pristine Cu(111), surface Cu atom (bonded to 9 Cu, and to C and Co of the adsorbate; 0.1 Å above the adsorbate-free surface's top heavy atom; one of 6 alike) beside reacted Co2(CO)8 (split into 2 × C4CoO4 (on Cu)), coverage 1.14 per nm²
functional: PBEsol ΔSCF on r2SCAN+rVV10 geometries
remark: its lab check passed, but had no case like this; other products may be lower
binding energy of the Cu 2p3/2 photoemission line (zero at the Fermi level, calibrated using one measured line): 933.03 eV
Cu 2p3/2 core-level shift with respect to the substrate line: 0.22 eV